Computed values

1. TiVSn2S8 (P2/m), +1% biaxial strain in the (001) plane: PBEsol+DMFT largest screened d-shell local moment in the paramagnetic phase 0.913 μB, max. instantaneous d moment 1.872 μB, ratio of the quasiparticle effective mass to the band mass 1.769
2. tetragonal CoPt₂Sc₃ (P4/mmm, No. 123), (001) in-plane biaxial strain of -0.75%: PBEsol+DMFT largest screened d-shell local moment in the paramagnetic phase 0.451 μB, max. instantaneous d moment 1.481 μB, ratio of the quasiparticle effective mass to the band mass 1.414
3. Fe3Pb (P63/mmc), on the lattice of Fe3Sn: PBEsol+DMFT largest screened d-shell local moment in the paramagnetic phase 1.901 μB, max. instantaneous d moment 2.380 μB
4. cubic Al₄CoFeO₈ (F4̄3m, No. 216), constrained to the CdCoAl₄O₈ lattice: PBEsol+DMFT largest screened d-shell local moment in the paramagnetic phase 3.857 μB, max. instantaneous d moment 3.875 μB
5. orthorhombic CrNi₆W (Pmm2, No. 25): PBEsol+DMFT largest screened d-shell local moment in the paramagnetic phase 1.786 μB, max. instantaneous d moment 2.679 μB, ratio of the quasiparticle effective mass to the band mass 2.135
6. rhombohedral ordered LuMo₀.₅W₀.₅N₃ (R3, No. 146): PBEsol+DMFT largest screened d-shell local moment in the paramagnetic phase 0.000 μB, max. instantaneous d moment 1.646 μB
7. rhombohedral Fe₃Mn₂Pt₃ (R3̄m, No. 166), constrained to the Mn₂Fe₃Co₃ lattice: PBEsol+DMFT largest screened d-shell local moment in the paramagnetic phase 1.026 μB, max. instantaneous d moment 2.030 μB, ratio of the quasiparticle effective mass to the band mass 1.683
8. hexagonal BiFeSbSc₃Ti₃ (P6̄2c, No. 190): PBEsol+DMFT largest screened d-shell local moment in the paramagnetic phase 0.654 μB, max. instantaneous d moment 1.915 μB, ratio of the quasiparticle effective mass to the band mass 1.269